* Sn$_{14}$Ni$_{16}$Zr$_{15}$Sb$_{2}$ in Cm: DFT (r2SCAN) shear modulus 66 GPa, Young's modulus 168 GPa
* V$_{3}$In$_{2}$CdAgO$_{12}$ in C2/c: DFT (r2SCAN) net moment 0.0 μB per atom
* YCu in Cmcm: DFT (r2SCAN) net moment 0.0 μB per atom
* NdTlP$_{2}$S$_{7}$ in P2$_{1}$/c: r2SCAN+rVV10 volume 24 Å³ per atom
* ZnB₄N₄ in No. 157: hybrid DFT (HSE06) calculated least direct gap 1.36 eV
* EuTiW17S35 in P3m1: r2SCAN+rVV10 density 7.46 g/cm³, energy above competing phases 53 meV/atom, cohesive energy 5.72 eV/atom
* Sc$_{18}$Cs$_{2}$S$_{21}$ in P$\bar{6}$2m: DFT (r2SCAN) density 3.48 g/cm³, energy above competing phases 31 meV/atom, cohesive energy 5.40 eV/atom, states at Fermi level 0.39 per eV per atom
* VNb$_{4}$S$_{4}$ in I4/m, (310) facet: DFT (r2SCAN) surface energy 0.9 J/m²
* CaSnTe2 in P4/nmm: HSE06+D3 calculated band gap 0.8 eV
* Ta$_{6}$Ba$_{5}$O$_{18}$ in P4/mmm: DFT (r2SCAN) volume 14 Å³ per atom
* MoTa$_{2}$BSb in Cmcm: r2SCAN+rVV10 density 11.82 g/cm³, cohesive energy 6.70 eV/atom, states at Fermi level 0.338 per eV per atom
* Ho$_{4}$Si$_{2}$As$_{3}$ in P$\bar{3}$m1: DFT (r2SCAN) density 7.81 g/cm³, energy above competing phases 28 meV/atom, states at Fermi level 0.14 per eV per atom
* RuSi in I4/mmm: DFT (r2SCAN) volume 13 Å³ per atom
* Pd29Se4 in P-42m: r2SCAN+rVV10 energy of formation -0.1 eV per atom
* Hf$_{2}$Ba$_{3}$O$_{7}$ in I4/mmm: r2SCAN, with faces that a learned potential relaxed and DFT didn't formation energy of a 5 nm particle, from slabs that a learned potential relaxed and DFT didn't -3.378 eV per atom
* Ga$_{3}$Ni$_{5}$Ba in P4/mmm, (001) facet, ISPIN = 1: DFT (r2SCAN) surface energy 0.9 J/m²
* Sc$_{2}$Se$_{3}$O$_{9}$ in P6$_{3}$/m: r2SCAN+rVV10 density 3.68 g/cm³, energy above competing phases -16 meV/atom, cohesive energy 4.99 eV/atom
* AlB2-type VB$_{2}$, (10$\bar{1}$1) facet: RPBE (remark: on (10−11), O next to V, H to B and V) barrier to splitting gaseous H2O in RPBE 0.61 eV, barrier to splitting adsorbed H2O in RPBE 0.88 eV, transition-state energy for splitting H2O in RPBE 0.61 eV, energy of H2O's fragments side by side in RPBE 0.13 eV
* Sr$_{3}$SiN$_{3}$ in R$\bar{3}$: hybrid DFT (HSE06) calculated band gap 0.6 eV
* Fe$_{9}$Si$_{13}$O$_{38}$H$_{9}$N in P1, scheme: MBD-FI, parts: layers: HSE06+MBD-FI (on r2SCAN+U+rVV10's structures) exfoliation energy in HSE06+MBD-FI 5.6 meV/Å²
* Fe$_{4}$YP$_{2}$ in P4$_{2}$/mnm, double counting: fixed, kelvin: 300: r2SCAN+DMFT at 300 K with a fixed double counting, paramagnetic paramagnet's gap by DMFT 0.0 eV
* RbSb in P21/c: r2SCAN+rVV10 density 4.14 g/cm³, energy above competing phases -43 meV/atom, cohesive energy 2.37 eV/atom [experiment: RbSb (P212121): density = 4.08 g/cm³ (X-ray)]
* NaAgMgZnGa2S6 in C2: hybrid DFT (HSE06) calculated band gap with spin-orbit coupling 2.79 eV, energy above competing phases 51 meV/atom
* orthorhombic CuGeO$_{3}$, compare: mixture: PBEsol against the same mixture relaxed again energy in PBEsol above the mixture of its competing phases 83 meV per atom